Calculated properties

gas-phase reaction HfCp(OiPr)3 → HfCp(OH)(OiPr)2 + propene; transition-state theory on PBE0-D3(BJ) (remark: not checked against measurements); log10[k∞(200 °C)/s⁻¹]: -15.0; log10[k∞(300 °C)/s⁻¹]: -10.0; log10[k∞(400 °C)/s⁻¹]: -6.4
gas-phase reaction Ta(NEt2)5 → TaH(NEt2)4 + EtN=CHMe; transition-state theory on ωB97M(2)//PBE0-D3(BJ) (remark: not checked against measurements); log10[k∞(200 °C)/s⁻¹]: -4.1; log10[k∞(300 °C)/s⁻¹]: -1.0; log10[k∞(400 °C)/s⁻¹]: 1.1
gas-phase reaction Al(OiPr)3 → Al(OH)(OiPr)2 + propene; transition-state theory on ωB97M-V//PBE0-D3(BJ) (remark: not checked against measurements); log10[k∞(200 °C)/s⁻¹]: -14.5; log10[k∞(300 °C)/s⁻¹]: -9.4; log10[k∞(400 °C)/s⁻¹]: -5.8
gas-phase reaction GaMe2(OiPr) → GaHMe2 + Me2CO; transition-state theory on CCSD(T)//PBE0-D3(BJ) (remark: not checked against measurements; the saddle lies below the separated products); log10[k∞(200 °C)/s⁻¹]: -1.2; log10[k∞(300 °C)/s⁻¹]: 1.3; log10[k∞(400 °C)/s⁻¹]: 3.1
gas-phase reaction W(NEt2)5 → W(NHEt)(NEt2)4 + C2H4; transition-state theory on r2SCAN-D4//PBE0-D3(BJ) (remark: not checked against measurements); log10[k∞(200 °C)/s⁻¹]: -15.2; log10[k∞(300 °C)/s⁻¹]: -10.1; log10[k∞(400 °C)/s⁻¹]: -6.6
the gas-phase reaction RhHBr2 → RhBr + HBr; transition-state theory on PBE0-D3(BJ) (remark: not checked against measurements; the saddle lies below the separated products; the functionals disagree widely; a ground state's spin is unsure; spin-orbit coupling is treated only roughly; the products need a change of spin); log10[k∞(200 °C)/s⁻¹]: 2.8; log10[k∞(300 °C)/s⁻¹]: 4.7; log10[k∞(400 °C)/s⁻¹]: 6.0
gas-phase reaction GaH2Et → GaH3 + C2H4; transition-state theory on PBE0-D3(BJ) (remark: not checked against measurements); log10[k∞(200 °C)/s⁻¹]: -2.5; log10[k∞(300 °C)/s⁻¹]: 0.1; log10[k∞(400 °C)/s⁻¹]: 2.0
gas-phase reaction AlMe2(NEt2) → AlHMe2 + EtN=CHMe; transition-state theory on r2SCAN-D4//PBE0-D3(BJ) (remark: not checked against measurements; the saddle lies below the separated products); log10[k∞(200 °C)/s⁻¹]: -0.9; log10[k∞(300 °C)/s⁻¹]: 1.6; log10[k∞(400 °C)/s⁻¹]: 3.4
gas-phase reaction Y(OEt)3 → YH(OEt)2 + MeCHO; transition-state theory on PBE0-D3(BJ) (remark: not checked against measurements; the saddle lies below the separated products); log10[k∞(200 °C)/s⁻¹]: -8.3; log10[k∞(300 °C)/s⁻¹]: -3.5; log10[k∞(400 °C)/s⁻¹]: -0.1
the gas-phase reaction Zr(MeCp)Et3 → Zr(MeCp)HEt2 + C2H4; transition-state theory on ωB97M-V (remark: not checked against measurements; the saddle lies below the separated products); log10[k∞(200 °C)/s⁻¹]: 1.3; log10[k∞(300 °C)/s⁻¹]: 3.3; log10[k∞(400 °C)/s⁻¹]: 4.7
gas-phase reaction PH2(iPr) → PH3 + propene; transition-state theory on ωB97M(2)//PBE0-D3(BJ) (remark: not checked against measurements); log10[k∞(200 °C)/s⁻¹]: -19.3; log10[k∞(300 °C)/s⁻¹]: -13.6; log10[k∞(400 °C)/s⁻¹]: -9.5
gas-phase reaction B(vinyl)Cl2 → BHCl2 + C2H2; transition-state theory on ωB97M(2)//PBE0-D3(BJ) (remark: not checked against measurements); log10[k∞(200 °C)/s⁻¹]: -15.0; log10[k∞(300 °C)/s⁻¹]: -10.0; log10[k∞(400 °C)/s⁻¹]: -6.5